Calculated properties

Ti segregant at the N-terminated Ir(111)/TiN(111) coincidence interface, one solute atom per 1.02 nm², matched at 16:13 surface cells, rotated by 13.9°, TiN strained by 0.8% and 0.8% / DFT (r2SCAN) (remark: not checked against measurements; an idealized interface, with no sites tried inside the TiN) / ΔE_seg for the most stable segregation site, bulk Ir substitutional reference (negative = attractive): -1.37 eV